formula; symmetry; system; functional; electron band mass [mₑ]
Sc3InN4; P21/m, #11; +0.75% uniaxial strain along [100]; r²SCAN; 0.46